Computed values

Formula, Symmetry, Method, V/N [Å³/atom]
Li2CuGaF6, "Pnnm, orthorhombic", r²SCAN+D4, 10.6